DFT results

bare Cu(110), reaction [C4H9S]* + MoO2Cl2 → Cl* + [C4H9S]MoO2Cl at a full inhibitor layer of butanethiol (bound by BuSH → C4H9S* + ½ H2; 5.6 per nm²), 1.08 nm² cell | rev-vdW-DF2//r2SCAN+rVV10 (remark: not checked against measurements; a lower path may exist; the top may be a constrained point on the way into the layer) | transition-state energy relative to the separated reactants 2.27 eV
amorphous SiO2 with 4.1 OH per nm², reaction O-H* + RuCpEt(CO)2 → O-RuEt(CO)2* + CpH (RuCpEt(CO)2 = dicarbonyl(cyclopentadienyl)(ethyl)ruthenium) at a full inhibitor layer of bis(dimethylamino)dimethylsilane (bound by SiMe2(NMe2)2 + H* → SiC4H12N* + C2H7N; 2.1 per nm²), 1.45 nm² cell, gas at 10 Pa | transition-state theory on rev-vdW-DF2//r2SCAN+rVV10 (remark: not checked against measurements; an unconfirmed saddle; one patch of a glass that a learned potential made; the slab has a lower form; with estimated vibrations) | Arrhenius activation energy at 250 °C, relative to the adsorbed state 2.34 eV | lg(k/s⁻¹) for the reaction starting from the adsorbed state, 250 °C -10.6 | log10(k_−1/s⁻¹) for the reverse step at 250 °C 12.1 | log10 of the fraction of impinging molecules that react at 250 °C -22.7